{"formula": "Ge4C (110)", "sg": "C2/m", "case": "14.4 Å slab", "xc": "HSE06 hybrid DFT", "electron affinity [eV]": 4.20}
{"formula": "YScSi", "sg": "I4/mmm", "case": "(100) surface, 6.3 Å film", "xc": "r2SCAN meta-GGA", "avg. NN distance rNN [Å]": 2.878, "height difference between the highest and lowest nuclei in the film [Å]": 4.934, "minimum distance between any two atoms [Å]": 2.767}
{"formula": "Ta2Se", "sg": "P4/nmm", "case": "Mg-on-Ta substitution (MgTa) (13-fold site), 1-in-16 replacement", "xc": "r²SCAN+D3(BJ)", "near-Fermi-level density of states (DOS, window half-width ≈ 0.4 eV) [states/eV per atom]": 0.399}
{"formula": "Zn6SSe5", "sg": "Pmm2", "case": "As-on-Se substitution (AsSe) (site 2 of 3), 1-in-10 replacement", "xc": "HSE06 hybrid DFT", "energy of substitution [eV]": 2.52}